Simulation summary

When tetragonal SrFeRhP2 (#119) is calculated with DFT (r2SCAN), the bulk modulus is 98 GPa.

We ran DFT (PBEsol) on orthorhombic Nb5Ge (#65) and found that its bulk modulus is 183 GPa.

We ran DFT (PBEsol) on orthorhombic MgLa3Pt2AuIn2 (#38) and found that its bulk modulus is 86 GPa.

When tetragonal MgCdSc3Ag (#139) is calculated with MACE-MPA-0 (machine-learned potential), the bulk modulus is 59 GPa.

When NaCl-type LuS is calculated with PET-MAD-S 1.6 (machine-learned potential), the bulk modulus is 105 GPa.

When monoclinic Sr2ZnGa2 (#12) is calculated with DFT (r2SCAN), the bulk modulus is 38 GPa.

When orthorhombic ordered Ba0.5Sr0.5PtSn3 (#38) is calculated with DFT (r2SCAN), the bulk modulus is 69 GPa.

We ran PET-MAD-S 1.6 (machine-learned potential) on monoclinic YSc5N6 (#10) and found that its bulk modulus is 183 GPa.